Simulation summary

o-HfO<sub>2</sub> (space group Pca2<sub>1</sub>), Ta<sub>Hf</sub> center, charge -2, spin 1/2, about C1 symmetry, nucleus: Hf with 7 O at 2.04 to 2.24 Å, 3.38 Å from the atom with the most spin / HSE06 (remark: hardly checked against measurements for such a metal; this charge is never the stable one; the electron may be partly the host's own; the isotropic part lacks core polarization) / Hf-177 isotropic HFCC 27.0 MHz / axial part (A∥ − A<sub>iso</sub>)/2 of the ¹⁷⁷Hf hyperfine tensor -0.68 MHz